Calculated properties

first transition state in the aqueous cleavage of the Ge-Ge bond of GeH(OH)2-GeH3 (a cluster model of germanium) by acid hydrolysis with H3O⁺, 3 further explicit waters, etchant at 1 mol/L, direct path with no adduct; at this point: Ge-O forms, Ge-Ge breaks and H transfer by ωB97M-V/SMD//B3LYP-D4 -> bond order (Wiberg) of the Ge–Ge linkage to the departing fragment 0.14, intrinsic atomic orbital partial charge on the central germanium atom 1.46 e, IAO-derived partial atomic charge on the Ge being displaced -0.38 e, Wiberg bond index (WBI) for the incipient Ge–O bond 0.69
HfC [Fm-3m, #225], in shear on (111) along [11-2], other stresses relaxed by r2SCAN (remark: this method missed its lab check; in r2SCAN an instability sets in before the peak) -> ideal shear strength τ_max (first peak of true stress vs. strain) 56.6 GPa, ideal-strength-to-shear-modulus ratio 0.279
fluorine substituting for oxygen in amorphous InGaZnO4 generated with a cooling rate of 270 K/ps, at an O site originally bonded to Ga at 1.88 Å, In at 2.08 Å, Zn at 2.28 Å, In at 2.36 Å by HSE06 (relaxed in HSE06) (remark: a learned potential made the glass; not checked against measurements; one site in one model; includes a lasting rearrangement of the glass) -> Fermi level, counted upwards from the conduction band minimum, at which the ion takes two electrons and parts into a neutral O vacancy and a distant ion (charge +1) 0.23 eV
ferroelectric LiNbO3 [R3c], interstitial Fe, with the pure elements as reservoirs by rev-vdW-DF2 with HSE06 band edges (remark: a lower state may be missing; the guest may have taken a host atom's site; not checked against measurements) -> ΔHf (EF = E_VBM + Eg/2) -0.80 eV, equilibrium charge state for a mid-gap Fermi level 3 e
aqueous conversion of [Y(C2H4NO2)2(H2O)4]⁺ (dodecahedral, singlet, ligand bound by 2 amine N and 2 carboxyl O) to [Y(C2H4NO2)(C2H5NO2)(OH)(H2O)4]⁺ (square antiprismatic, singlet, ligand bound by 1 amine N and 2 carboxyl O, protonated at amine N), balanced by liquid water; ligand, in any protonation state: glycinate by r2SCAN-D4/SMD//B3LYP-D4 with no outer waters (remark: not checked against measurements) -> standard Gibbs free energy change at 25 °C 6.9 kJ/mol
fluorinated hexagonal (wurtzite) ZnO(10-10) with a surface F density of 11.9 nm⁻², C atom (bonded to 3 F and C; one of 2 alike) of intact adsorbed hexafluoroacetylacetone (enol), coverage 0.75 per nm² by r2SCAN on r2SCAN+rVV10 geometries (remark: the surface is metastable, as it has a lower form; at best metastable, as a reacted form is lower; a bond of the surface opens) -> ground-state Bader charge of C 1.90 e, Bader charge on C in the core-hole state, including the charge of the hole 0.92 e, change in adsorbate Bader electron population from the ground state to the core-hole state (overestimates electron transfer) 0.09, full span of initial-state C 1s XPS shifts within the set of like atoms (highest − lowest) 0.07 eV
monoclinic ZrO2, space group P21/c, doped with aluminum (12.5% of cation sites) and containing 3.12% compensating oxygen vacancies, clamped to the polar phase's (111) plane at +2% biaxial strain, in its own lowest orientation, one quasi-random Zr28Al4O62 cell by r2SCAN+rVV10 (remark: not checked against measurements) -> ⟨ε^S⟩, static relative permittivity 20.5, ε⊥ at constant strain (long axis ≈55°, twofold axis ≈55° to the film normal, normal within the obtuse monoclinic angle) 21.4, mean high-frequency relative permittivity 4.80, minimum principal value of the static relative permittivity tensor at fixed strain 17.2, intermediate principal low-frequency dielectric constant at constant strain, ionic plus electronic 21.2, largest principal low-frequency dielectric constant, clamped (fixed strain) 23.2
bare hexagonal La2O3(0001), ordered monolayer of the thiol C6H6S (R-SH → RS* + H*, R = phenyl, H* on a surface anion), 3.74 molecules per nm², 2 per cell by optB88-vdW on rev-vdW-DF2 geometries (remark: not checked against measurements; includes a rearrangement of the surface) -> energy of reaction per attached molecule starting from the unfunctionalised substrate and the gas (negative if downhill) -1.90 eV
the reaction CH3CH2OH* → CH3CH2O* + H* on Mo(110) precovered with 10.7 O per nm², 1.12 nm² cell by harmonic transition-state theory on rev-vdW-DF2 (remark: this method missed its lab check on clean surfaces' barriers; the layer rearranges into a lower form than its reference; the layer has a lower arrangement that the search missed) -> log10 kb (s⁻¹ per site, unit coverages) at 300 °C -2.3
single Mn atom adsorbed on Cu(110) by RPBE (remark: the same calculation in r2SCAN+rVV10 missed its lab check on metal adatoms) -> adsorption energy referenced to the isolated gas-phase atom (negative if bound) -2.437 eV
Na-doped polar orthorhombic HfO2 (Pca2₁) with Na on 6.25% of cation sites and charge-compensating vacancies on 4.69% of O sites, stress-free, one quasi-random Hf30Na2O61 cell, single domain, axis 1 the long one and 3 along the polarization as counted from fluorite by PBEsol (remark: not checked against measurements; functionals disagree widely) -> piezoelectric constant e33 -0.06 C/m²
pristine Ni(111), ordered monolayer of the thiol C11H25NS (R-SH → RS* + ½ H2, R = 11-aminoundecyl) by optB88-vdW on rev-vdW-DF2 geometries (remark: not checked against measurements; a small difference, which magnifies errors) -> differential reaction energy per molecule from 3.85 to 4.81 molecules/nm² (negative = favorable) -3.0 eV, differential reaction energy per molecule from 4.81 to 5.50 molecules/nm² (negative = favorable) -3.6 eV
gas-phase silylation of the 1,5-cyclooctadiene complex Pt(CH3)2(cod) with Si2Cl6 to Pt(SiCl3)(CH3)(cod) + SiCl3CH3, cod: 1,5-cyclooctadiene by PBE0-D3(BJ)//ωB97X-D3(BJ) (remark: not checked against measurements; part of the path wasn't followed, so the barrier may be higher) -> relative enthalpy ΔH of the singlet TS in step 2 of 2 at 298 K (separated reactants as zero) -27.4 kJ/mol
3C-SiC [F-43m], B on Si's site next to a vacancy of Si, 3C polytype, charge -1, spin 1, about Cs symmetry, nucleus: C with 1 B at 1.66 Å and 2 Si at 1.88 Å, 3.58 Å from the atom with the most spin by r2SCAN on HSE06 geometries (remark: the ground state is unsure; may be spin-contaminated; in a test radical the isotropic part was over 25% off the all-electron value) -> isotropic HFCC for ¹³C -48.0 MHz, dipolar ¹³C hyperfine coupling constant T (A∥ = a_iso + 2T) -21.1 MHz
pair of neutral Tc and Re atoms in vacuum, lowest electronic state found, spin-unrestricted by scalar-relativistic r2SCAN -> expectation value of S² at a separation of 0.8 Å 2.53, expectation value of S² at a separation of 0.9 Å 2.22, expectation value of S² at a separation of 1 Å 2.16, expectation value of S² at a separation of 1.1 Å 2.14, expectation value of S² at a separation of 1.2 Å 2.01, expectation value of S² at a separation of 1.3 Å 2.01
Ti diffusion along the coincidence interface of Ir(111) with Ti-terminated TiN(111), matched at 16:13 surface cells, rotated by 13.9°, TiN strained by 0.8% and 0.8% by r2SCAN (remark: this method missed its lab check; an idealized interface; metastable, as the host can rebuild around the defect) -> ΔE for moving the solute from its most stable bulk Ir site to the segregation site (negative = downhill) 0.18 eV
RuSi [Pm-3m, #221], niobium hopping between interstitial positions by PBEsol on r2SCAN geometries (remark: not checked against measurements) -> ΔE (true interstitial − most stable form, on a host atom's site) 1.65 eV
Au [Fm-3m, #225], substitutional Zn on the Au site at the 1/2⟨110⟩ 60° dislocation, Burgers vector 1/2⟨110⟩, line along ⟨110⟩, glide plane (111), one defect per 8.7 Å of line by r2SCAN on PBEsol geometries (remark: this method missed its lab check in other metals) -> Eb to the dislocation, positive if attractive 0.09 eV
amorphous indium gallium zinc oxide with an atomic ratio of In:Ga:Zn = 3:1:2, Ga atom (bonded to 5 O; 3.73 Å from the defect) at interstitial H (charge +1; as a hydroxyl; nearest metals Zn at 2.4 Å, In at 2.5 Å, Zn at 2.7 Å, In at 2.8 Å and Ga at 2.8 Å) by r2SCAN (remark: such values missed their lab check; a learned potential made the glass) -> C_Q (e²qQ/h) of ⁷¹Ga -5.5 MHz, EFG tensor asymmetry 0.65
Rh [Fm-3m, #225], atomic Cl adsorbate on the (111)-oriented surface, unreconstructed, with the B step (close-packed, with a triangular microfacet), on the vicinal (332) surface with terraces 12.3 Å wide, one Cl per 8.0 Å of step, with Cl at the step, in an hcp hollow, bonded to 1 Rh of the step's edge and 2 Rh of the terrace by PBEsol -> z − z(unrelaxed step edge) 1.80 angstrom, signed horizontal distance from the ideal, unrelaxed step edge (downhill positive) -1.50 angstrom, d_min(Cl-Rh) 2.38 angstrom
Ga:CdS in the wurtzite (P6₃mc) phase at [Ga] = 1.2×10²¹ cm⁻³ (6.25% of the Cd sites), periodic array of neutral dopants, at the undoped r2SCAN+rVV10 lattice, no spin-orbit coupling by TASK on r2SCAN geometries (remark: not checked against measurements) -> Fermi level position above the CBM (pristine host, same electron density, compensating jellium) 1.228 eV
ordered Mg0.25Zn0.75Se [P-43m, #215], potassium interstitial defect (K_i), an ordered alloy, with the pure elements as reservoirs by HSE06 (remark: a lower state may be missing; not checked against measurements) -> ΔHf (EF = E_VBM + Eg/2) 1.19 eV, equilibrium charge state for a mid-gap Fermi level 1 e, formation energy at the VBM for charge state +1 -0.13 eV
Al substituting for Hf at the (100) twin boundary in monoclinic HfO2, substituting for Hf 1.1 Å from the boundary plane, charge -1, one solute atom per 1.10 nm² by r2SCAN (remark: not checked against measurements; no finite-size charge correction) -> energy change on moving the solute from a substitutional site in bulk HfO2 to the segregation site -0.06 eV
gas-phase ion-pair formation e⁻ + SiI(NMe2)3 → SiI(NMe2)2⁻ + NMe2⁺ (rearranged) + e⁻ by PBE0-D3(BJ)//ωB97X-D3(BJ) (remark: not checked against measurements) -> thermochemical onset at 0 K 7.92 eV